Computed values

With r2SCAN meta-GGA, we obtain for Cu2TiGa in Fm-3m a minimum Cu–Ga interatomic distance of 2.58 Å and a minimum Cu–Ti interatomic distance of 2.58 Å.